At the rev-vdW-DF2 level, the reaction RhCl(PF3)2* → RhCl(PF3)* + PF3* on Rh(211) precovered with 5.6 Cl per nm² (1.78 nm² cell) shows a length of the breaking Rh-P bond in the transition state of 3.22 Å, a magnitude of the imaginary frequency at the transition state in the rigid-slab approximation of 27 cm-1, a net Bader charge of the adsorbate at the transition state of -0.13 e and a zero-point energy contribution to the forward activation barrier of 0.00 eV.